Simulation summary

compound, space group, system, theory, frequency of the lowest Γ-point optical mode (negative values denote imaginary frequencies) [cm^-1]
PbSnSSe, Pmm2, sheared by +3% between the [010] and [100] axes, PBEsol, 32.31